First-principles data

formula & space group & system & method & result \\
\hline
NaCuSnSe$_2$ & P3m1 & - & HSE06 & volume 23.9 Å^3/atom \\
RbMn$_3$CrO$_8$ & P$\bar{3}$m1 & - & r2SCAN+rVV10 & magnetic moment 0.00 μB/atom \\
Mn(HF$_2$)$_2$ & I4/mcm & - & r2SCAN+U+rVV10 & crystallographic density D$_x$ 3.47 g/cm3; energy above the lowest-energy combination of other phases 31 meV atom⁻¹ \\
LiCo$_2$F$_6$ & P1 & - & r2SCAN+U & site magnetic moment (max.) 3.10 Bohr magnetons; saturation magnetization 0.11 T; energy advantage of parallel spin alignment over the best alternative arrangement -64 meV per magnetic atom \\
W2ReCo & P42/mmc & - & r²SCAN & volume 14.4 Å^3/atom \\
BaAgP & P63/mmc & - & r²SCAN & electronic dielectric permittivity ε$_{el}$ (r2SCAN meta-GGA) 10.77 \\
CsKSn$_2$I$_6$ & Cm & - & r2SCAN+rVV10 & volume 45.0 Å^3/atom \\
KPt$_4$Ge$_2$ & Cmmm & no spin & r²SCAN & volume 19.9 Å^3/atom \\